Computed values

Task: estimate the r2SCAN+rVV10//rev-vdW-DF2 result for the elementary step SiF(CH3)3* + * → SiF(CH3)2* + CH3* on Mo(110) (remark: not checked against measurements).
Answer: reaction energy with each species adsorbed separately -1.15 eV

Q: What does RPBE//rev-vdW-DF2 give for the reaction cyclo[C(CC)CCCCHCH]* → CCHCHC(CC)CC* on Ru(10-11) (remark: not checked against measurements)?
A: The reaction energy with each species adsorbed separately is -0.79 eV.